HSE06 hybrid DFT run on LaPtCuGa [R3m] finished: calculated energy gap = 0.00 eV
r2SCAN meta-GGA run on Ag2InAlS2Se2 [C2] finished: volume per atom = 24.5 Å³/atom
r2SCAN0 run on Sb2Se2Te [No. 160], uniaxial strain ∥ [0001]: +1%, transverse dimensions constant (remark: doubtful: the step to a band edge, which was taken from another method's bands, may not hold here) finished: calculated energy gap = 0.95 eV
r2SCAN meta-GGA run on Pd2Sc2Zn [No. 71] finished: electron-phonon coupling constant λ = 0.442, electron MFP at 300 K = 5.046 nm